{"formula": "La4Cd3Ga", "sg": "R-3m", "case": "on the lattice of La4Zn3Ga", "xc": "DFT (r2SCAN)", "average nearest-neighbor distance [Å]": 3.180, "⟨d⟩ from the Cd site to its 8 NNs [Å]": 3.283}
{"formula": "Ti2Ir", "sg": "I4/mcm", "case": "on the lattice of Zr2Ir", "xc": "DFT (r2SCAN)", "average nearest-neighbor distance [Å]": 2.770, "⟨d⟩ from the Ti site to its 15 NNs [Å]": 3.292}